First-principles data

formula  space group  system  method  remark  result
intermetallic La2Pt2In (100) surface  P4/mbm  d_slab = 7.8 Å  MS0  doubtful  mean density of states in a window of roughly ±0.2 eV centred on E_F 0.632 states/eV per atom
intermetallic FePt5  C2/m  -  PBEsol+DMFT  -  largest lasting magnetic moment of any d shell in the paramagnetic regime 2.869 μ_B; maximum short-time (τ = 0) d-shell moment 3.007 μ_B
Li2TeI6  -  neutral missing Te atom in a sheet, supercell size: 63 atoms  r2SCAN meta-GGA  -  net magnetic moment of the simulation cell (spin only) 2 μ_B; largest single-site spin moment (m_max) 0.178 μ_B
Zr2NiSi3 (zirconium nickel silicide)  Fmmm  -  optB86b-vdW  -  mean density of states in a window of roughly ±0.4 eV centred on E_F 0.284 states/eV per atom
Rb2MgHF3  Immm  (100) surface, 4.0 Å film  HSE06 hybrid DFT  -  theoretical smallest direct gap 4.782 eV
Ba2CaRuO6 (barium calcium ruthenium oxide)  Fm-3m  -  HSE06 hybrid DFT  not the ground state; doubtful: it includes the strain energy of another functional's geometry  heat of formation -2.2 eV atom⁻¹
CsInBr2 (cesium indium bromide)  C2/c  (001) surface, d_slab = 6.7 Å  mTASK  -  ionization potential 4.5 eV
ordered RbTe0.5Se0.5S2  P1  -  DFT-LDA  -  theoretical E_g 1.2 eV
Ta4GaGeC2 (11-20) surface  P-6m2  d_slab = 6.3 Å  HSE06 hybrid DFT  -  theoretical E_g 0.0 eV
intermetallic CoNi3Cu2Al6  Amm2  neutral missing Ni atom (site 3 of 3), supercell size: 24 atoms  HSE06 hybrid DFT  -  mean density of states in a window of roughly ±0.4 eV centred on E_F 0.288 states/eV per atom
CrTaC2 (chromium tantalum carbide)  P4/mmm  (110) surface, d_slab = 8.6 Å  r²SCAN+SOC  -  mean density of states in a window of roughly ±0.2 eV centred on E_F 0.423 states/eV per atom; largest single-site spin moment (m_max) 2.623 μ_B; magnitude of the largest atomic orbital magnetic moment 0.017 μ_B
V4InC2As  P-6m2  (11-20) surface, 4.5 Å film  r2SCAN meta-GGA  -  average nearest-neighbour interatomic distance 2.122 angstrom; film thickness t from the outermost nuclear positions 3.998 angstrom; smallest interatomic separation 1.929 angstrom
In3Ga3PAs5  Cm  Al-for-Ga substitution (site 2 of 3), 1 of 9 replaced  GGA-PBEsol  -  theoretical electronic gap between occupied and empty levels 0.077 eV
Cu2GeSTe2  Imm2  -  r²SCAN+SOC  doubtful: it includes the strain energy of another functional's geometry  heat of formation -0.2 eV atom⁻¹
intermetallic TiNb3 (110) surface  Fm-3m  d_slab = 9.2 Å  r2SCAN meta-GGA  -  average nearest-neighbour interatomic distance 2.728 angstrom; film thickness t from the outermost nuclear positions 6.912 angstrom; smallest interatomic separation 2.669 angstrom
A15 V3Pt  Pm-3n  Cu substituting for Pt, 1 in 8  HSE06 hybrid DFT  -  mean density of states in a window of roughly ±0.4 eV centred on E_F 0.808 states/eV per atom